Computed values

[ωB97M-V//r²SCAN+rVV10] hydroxylated m-HfO2(001) (7.6 bridging OH nm⁻²), reaction O-H* + ZrCp(NMe2)3 → O-Zr(C5H5)(NMe2)2* + HNMe2 (first ligand exchange), 1.06 nm² cell (remark: not checked against measurements; includes a rearrangement after desorption): energy of desorption of the gaseous product = -0.39 eV
[HSE06-D3(BJ)//r²SCAN+rVV10] β-Si3N4(0001) with 6.0 NH2 and 6.0 NH per nm², reaction N-H* + WCl5 → N-WCl4* + HCl (first ligand exchange), 1.50 nm² cell (remark: not checked against measurements; includes a rearrangement after desorption; other bonds change too): energy of desorption of the gaseous product = -0.75 eV
[r²SCAN+rVV10] α-cristobalite SiO2(101) with 4.9 F per nm², etch step (*O)2SiF2 + HF(g) + HF(g) → (*O)SiF3 + *OH + HF(g) (HF breaking the Si-O back bond, with a second HF as the proton's relay; once the site has reacted with 1 HF), 1.63 nm² cell (remark: not checked against measurements; a better way to the gas may need less): desorption energy E_des of the volatile product = 0.29 eV
[rev-vdW-DF2//r²SCAN+rVV10] H-covered Si(001)-2×1, with its top two layers of Ge, reaction H* + H* → H2(g) (recombinative desorption; both atoms leave one Ge atom) with both atoms from the first of two neighbouring top atoms that aren't dimerised (GeH-H and GeH-H), 2.36 nm² cell (remark: not checked against measurements; includes a rearrangement after desorption): energy of desorption of the gaseous product = -0.26 eV